Formula; Case; Theory; Remark; Result
α-cristobalite SiO2(101) with 4.9 single Si-OH groups per nm²; "reaction O-SiH3* + O3 → O-SiH2(OOOH)* (oxidant's insertion; following O-H* + SiH3(NiPr2) → O-SiH3* + HNiPr2; the grafted Si is bonded to one O of the surface), 1.63 nm² slab cell"; RPBE//r2SCAN+rVV10; not checked against measurements; "adsorption energy before reaction (negative if bound) 0.06 eV; energy of reaction, from isolated reactants to product -3.02 eV"
Si(100) 2×1 with both atoms of every dimer bearing one H; "etch step H2O2(g) → H2O (near the surface, with no covalent bond to it) + O (on its neighbour Si), with the surface's Si-Si parted (the first reaction of H2O2 near the C-Si dimer bond of (*Si)2(*SiH)CH; C in place of the reacting Si atom), lateral cell area of 1.18 nm²"; r2SCAN+rVV10; not checked against measurements; "adsorption energy before reaction (negative if bound) -0.39 eV; reaction energy referenced to the separated reactants -2.20 eV"